DFT results

LAK + Boltzmann transport gives Si-terminated fluorite NiSi2(111) under a monolayer of hexagonal BN (cut with its top layer 0.78 Å above the next (Ni) layer, 151 Å² surface cell) (remark: the same calculation in r2SCAN missed its lab check on pure metals) a non-specularity 1 − p of electron scattering (0 if specular) of 0.510 and a (ρ − ρ_bulk)·d per surface of a thick film of 15.99 μΩ cm nm. r2SCAN+rVV10 predicts that tetragonal (P42/nmc) HfO2 with Ca on 6.25% of the cation sites and compensating vacancies on 3.12% of the O sites (clamped to the polar phase's (111) plane at 0% biaxial strain, in its own lowest orientation, one quasi-random Hf30Ca2O62 cell) (remark: the tetragonal cell is distorted, and is tetragonal only on average) has a Born effective charge Z* of Ca (average) of 2.53 e, a Born effective charge Z* of Hf (average) of 5.17 e and a Born effective charge Z* of O (average) of -2.59 e.